* ordered W0.5Mo0.5GeSi (Cm, no. 8): GGA-PBEsol resistivity ρ at 300 K 19 micro-ohm cm
* Ag2AlZn5 (I4/mmm, no. 139): r²SCAN resistivity ρ at 300 K 8 micro-ohm cm
* Ge2LaRu2Sr (P4mm, no. 99): GGA-PBEsol resistivity ρ at 300 K 69 micro-ohm cm
* CuPt2W (P4/mmm, no. 123): GGA-PBEsol resistivity ρ at 300 K 10 micro-ohm cm
* Al2SrZn2 (P4/mmm, no. 123): r²SCAN resistivity ρ at 300 K 11 micro-ohm cm
* Al4TaTi3 (C2/m, no. 12): r²SCAN resistivity ρ at 300 K 20 micro-ohm cm
* MoSiTi2 (P4_2/mmc, no. 131): r²SCAN (remark: doubtful) resistivity ρ at 300 K 97 micro-ohm cm
* TaV3Si2C2 (P3m1): r²SCAN resistivity ρ at 300 K 29 micro-ohm cm
* MoSi3W2Zr3 (Amm2, no. 38): GGA-PBEsol (remark: doubtful) resistivity ρ at 300 K 125 micro-ohm cm
* Ca3InO (Pm-3m, no. 221): GGA-PBEsol resistivity ρ at 300 K 43 micro-ohm cm
* MnP-type NiSi (Pnma, no. 62), +4.5% biaxial strain in the (001) plane, other dimensions held: r²SCAN resistivity ρ at 300 K 12 micro-ohm cm; vs observed: unstrained NiSi (Pnma): resistivity = 10.5 μΩ cm (298 K)
* MoPt (P-6m2), on the lattice of MoRu: GGA-PBEsol resistivity ρ at 300 K 8 micro-ohm cm
* Ag2AlIn (R3m): GGA-PBEsol resistivity ρ at 300 K 8 micro-ohm cm
* P3Ta2 (P-6m2, no. 187): GGA-PBEsol resistivity ρ at 300 K 53 micro-ohm cm
* Cu2Mg3 (P-3m1, no. 164), on the lattice of Mg3Zn2: GGA-PBEsol resistivity ρ at 300 K 9 micro-ohm cm
* HfNb3Ti2N6 (P3m1), on the lattice of HfNb3V2N6: r²SCAN resistivity ρ at 300 K 89 micro-ohm cm
* As2CaNi2 (P-3m1, no. 164): r²SCAN resistivity ρ at 300 K 18 micro-ohm cm
* NbWB (Cmcm): r²SCAN resistivity ρ at 300 K 13 micro-ohm cm
* TaHfC2 (R3m): GGA-PBEsol resistivity ρ at 300 K 46 micro-ohm cm
* LaNiZnSi (R3m), on the lattice of LaNiZnAl: r²SCAN resistivity ρ at 300 K 69 micro-ohm cm
* alpha-Mg: GGA-PBEsol resistivity ρ at 300 K 4 micro-ohm cm; vs observed: resistivity = 4.5 μΩ cm (hcp, 293 K)
* CMo4N4Ta (P3m1, no. 156): GGA-PBEsol resistivity ρ at 300 K 30 micro-ohm cm
* Al4CuRu (R-3m, no. 166): GGA-PBEsol resistivity ρ at 300 K 15 micro-ohm cm
* V4InC2As (P-6m2): GGA-PBEsol resistivity ρ at 300 K 33 micro-ohm cm